r2SCAN+U run on CrSnTaO6 [P-31c] finished: E above hull = 177 meV/atom, density = 7.41 g/cm3, E_form (SOC) = -2.392 eV/atom
DFT-r2SCAN run on Hf2ZrPdCu2Al3 [Amm2] finished: Re(ε) at 633 nm = 2.0, imaginary part of the relative permittivity at 633 nm = 20
DFT-r2SCAN run on RuAsO4 [I4_1md, no. 109] finished: EFG tensor eigenvalue Vzz for Ru = -11.7 ×10²¹ V/m², η of the EFG at Ru = 0.74, magnitude of CQ(Ru) = 130 MHz, Ru NQR frequency ν_NQR (highest line) = 35.9 MHz, EFG tensor eigenvalue Vzz for As = 7.07 ×10²¹ V/m², η of the EFG at As = 0.48
DFT-r2SCAN run on Ni2YbGe2 [I4/mmm, no. 139] finished: single-crystal elastic constant C11 = 184 GPa, single-crystal elastic constant C12 = 58.6 GPa, single-crystal elastic constant C13 = 88.3 GPa, single-crystal elastic constant C33 = 172 GPa, single-crystal elastic constant C44 = 53.1 GPa, single-crystal elastic constant C66 = 34.1 GPa
r2SCAN+SOC run on SnSbBS4 [P2_1, no. 4] finished: valence-band spin-splitting energy = 5 meV, conduction-band spin splitting Δc = 23 meV
r2SCAN+rVV10 run on UIBrF [R3m, no. 160] finished: U local moment = 2.50 Bohr magnetons
DFT-r2SCAN run on GaZn2Ca8 [C2/m, no. 12] finished: single-crystal elastic constant C44 = 18.3 GPa, single-crystal elastic constant C55 = 8.8 GPa, single-crystal elastic constant C66 = 14.5 GPa, single-crystal elastic constant C15 = -5.1 GPa, single-crystal elastic constant C25 = -0.8 GPa, single-crystal elastic constant C35 = 0.5 GPa
DFT-r2SCAN run on TcTa8 [I4/mmm, no. 139] finished: unscreened free-electron (Drude) plasma energy = 6.16 eV, minimum principal-axis bare plasma energy ħω_p,min = 5.30 eV, lowest plasmon frequency = 22.18 eV, opaque-surface solar absorptance α_sol = 36 %, visible light transmittance of a 10 nm film = 25 %, bandwidth of hyperbolic dispersion = 0.00 eV
DFT-r2SCAN run on SnGaIrSr [R3m, no. 160] finished: volume = 24 Å³/atom
DFT-r2SCAN run on Zn4CoY [F-43m, no. 216] finished: ε2 at 3 eV excluding the intraband (Drude) term = 22, ε2 at 5 eV excluding the intraband (Drude) term = 6.3
DFT-HSE06 run on AgH2F4 [Fddd, no. 70] finished: computed electronic band gap = 3.1 eV
DFT-r2SCAN run on Rh5IrZn4 [P4/mmm] finished: Fermi-level DOS projected onto Rh 4d orbitals (per eV per Rh atom) = 0.72, Fermi-level DOS projected onto Ir 5d orbitals (per eV per Ir atom) = 1.07, Fermi-level DOS projected onto Zn 3d orbitals (per eV per Zn atom) = 0.018
DFT-r2SCAN run on BiSnHf6 [Pm-3, no. 200], 119Sn Mössbauer parameters finished: isomer shift (IS) at the Sn site relative to CaSnO3 or SnO2 = 1.42 mm/s, QS(Sn) = 0.00 mm/s
DFT-r2SCAN run on Fe14MnV [Cmmm, no. 65] finished: formation energy from the elements = 0.0 eV/atom
r2SCAN+rVV10 run on AlInTe3 [Cc, no. 9] finished: bandgap pressure coefficient αP = 16.4 meV/GPa, computed band gap volume deformation potential = -0.43 eV, computed logarithmic volume derivative of the minimum direct bandgap = -2.01 eV, bulk modulus −V(∂P/∂V) = 25.9 GPa
r2SCAN+rVV10 run on RbHgI3·H2O [Cc] finished: formation energy from the elements = -1.0 eV/atom
r2SCAN+U+rVV10 run on CoTl4Br6 [Cc, no. 9] finished: centre of gravity of the occupied Br 4p states with respect to the top of the valence band = -1.82 eV
DFT-r2SCAN run on Sc4AuC2Bi [P-6m2, no. 187] finished: minimum scandium–carbon bond distance d_min = 2.28 angstrom, minimum scandium–gold bond distance d_min = 2.88 angstrom, minimum scandium–bismuth bond distance d_min = 3.21 angstrom
r2SCAN+rVV10 run on CsCoNpSe3 [Cmcm] finished: mh* (∥ c) = 2.1 m_0, effective hole mass parallel to a = 2.7 m_0
DFT-r2SCAN run on OsPbBaO6 [P312, no. 149] finished: computed min. direct gap (incl. SOC) = 0.71 eV
DFT-r2SCAN run on Zr4C2As [Cmcm, no. 63] finished: Fermi-level DOS projected onto Zr 4d orbitals (per eV per Zr atom) = 0.44, Fermi-level DOS projected onto C 2p orbitals (per eV per C atom) = 0.062, Fermi-level DOS projected onto As 4s orbitals (per eV per As atom) = 0.005, Fermi-level DOS projected onto As 4p orbitals (per eV per As atom) = 0.032
r2SCAN+rVV10 run on C16H30N2NiO10 [P-1, no. 2] finished: N local moment = 0.05 Bohr magnetons, Ni local moment = 1.63 Bohr magnetons
DFT-HSE06 run on TaEu3As3O [Pnma, no. 62] finished: computed electronic band gap = 0.6 eV
DFT-r2SCAN run on Y4Pd15Sb [P4/mmm] finished: computed electronic band gap = 0.0 eV
DFT-r2SCAN run on InPd6Te2 [P-62m, no. 189] finished: worst-axis resistivity scaling figure of merit ρ0 × λ = 25.9 ×10⁻¹⁶ Ω m²
r2SCAN+rVV10 run on Sn2PbGeBr8 [P2/m, no. 10] finished: volume = 33 Å³/atom
r2SCAN+U run on Pu2SrRb3O9 [Cm, no. 8] finished: E above hull = 46 meV/atom, density = 6.43 g/cm3
DFT-r2SCAN run on ZrCoBN [P4/nmm] finished: optical reflectivity R at 450 nm = 48 %, optical reflectivity R at 550 nm = 45 %, optical reflectivity R at 633 nm = 47 %, optical reflectivity R at 650 nm = 46 %
DFT-HSE06 run on Mn2LiP3O10 [P2_1/m, no. 11] finished: size of the largest magnetic moment inside any manganese atomic sphere = 4.26 Bohr magnetons
DFT-r2SCAN run on AlMgCsH6 [Imma, no. 74] finished: volume = 13 Å³/atom
DFT-r2SCAN run on Cu2Yb [Imma, no. 74] finished: color coordinate L* = 83, CIELAB a* = -1, b* (CIELAB color) = 4, chroma (C*ab) = 4
DFT-r2SCAN run on CuAu14Ga [Amm2] finished: gallium 4p occupation number per atom = 2.5, occupied Ga 4p band centre relative to EF = -4.42 eV